compound; symmetry; theory; remark; result
CoCu4Sn; F-43m; PBEsol; not the ground state; "density 9.273 g/cm³; mean distance to the nearest neighbour 2.520 Å; lattice constant a 6.763 Å; mean distance from the Co site to its 16 nearest neighbours 2.834 Å"
LaGaSiN; P4/nmm, no. 129; r²SCAN; -; "density 5.828 g/cm³; mean distance to the nearest neighbour 2.066 Å; lattice constant a 4.189 Å; lattice constant c 8.143 Å; mean distance from the Ga site to its 4 nearest neighbours 2.470 Å"